{"compound": "cubic CdSc2O4", "space_group": "Fd-3m, no. 227", "method": "RPBE", "formation energy [eV/atom]": -2.70}